Simulation summary

Y2Pd4InGe3 (space group C222), La_Y, 1 of 6 replaced by r2SCAN => lattice constant a 5.867 Å, cell length b 5.922 Å, lattice parameter c 11.01 Å, average bond length at the dopant site (16 nearest neighbors) 3.342 Å, change in cell volume per atom 1.138 %
Sc3ZnN (space group Imma) by r2SCAN => lattice constant a 6.210 Å, cell length b 8.728 Å, lattice parameter c 6.176 Å
B2 CoAl (space group Pm-3m), Hf substituting for Al, 6.25% Hf by r2SCAN => lattice constant a 2.847 Å, average bond length at the dopant site (8 nearest neighbors) 2.514 Å, change in cell volume per atom 2.514 %
LaScP (space group I4/mmm), Y_Sc, 1 of 10 replaced by r2SCAN => lattice constant a 4.257 Å, lattice parameter c 15.85 Å, average bond length at the dopant site (8 nearest neighbors) 2.979 Å, change in cell volume per atom 1.079 %
GeAs2Te4 (space group R-3m), Pd_Te (3-fold site), 1 of 16 replaced by r2SCAN+rVV10 => lattice constant a 4.104 Å, lattice parameter c 38.43 Å, average bond length at the dopant site (3 nearest neighbors) 2.584 Å, change in cell volume per atom -4.122 %
Mg2Sc3Hf (space group P4/mmm), Cu_Mg, 1 of 8 replaced by r2SCAN => lattice constant a 3.248 Å, lattice parameter c 12.96 Å, average bond length at the dopant site (12 nearest neighbors) 3.104 Å, change in cell volume per atom -2.562 %
SO3 (space group P2_1/c), Cu_S, 1 of 8 replaced by r2SCAN+rVV10 => lattice constant a 5.857 Å, cell length b 4.151 Å, lattice parameter c 8.985 Å, average bond length at the dopant site (2 nearest neighbors) 1.707 Å, change in cell volume per atom 0.373 %
L21 MnCu2In, Ti_Mn, 1 of 8 replaced by r2SCAN => lattice constant a 6.182 Å, average bond length at the dopant site (8 nearest neighbors) 2.685 Å, change in cell volume per atom 0.691 %
Zr4CoPd (space group P4/mcc) by r2SCAN => lattice constant a 6.492 Å, lattice parameter c 5.471 Å, volumetric mass density 7.637 g/cc, average distance from each atom to its closest neighbor 2.699 Å, shortest nearest-neighbor distance 2.692 Å
Pt2Sn3 (space group P6_3/mmc) by r2SCAN => lattice constant a 4.369 Å, lattice parameter c 13.07 Å [lab value: a = 4.334, c = 12.96 Å (hexagonal, X-ray diffraction)]
antiperovskite Sr3SnO (space group Pm-3m), Y_Sr, 1 of 21 replaced by r2SCAN => lattice constant a 5.127 Å, average bond length at the dopant site (2 nearest neighbors) 2.302 Å, change in cell volume per atom -1.121 %
NbTi3O8 (space group Pmm2), F_O (site 2 of 6), 1 of 16 replaced by r2SCAN => lattice constant a 3.875 Å, cell length b 6.135 Å, lattice parameter c 8.882 Å, average bond length at the dopant site (2 nearest neighbors) 1.954 Å, change in cell volume per atom 1.035 %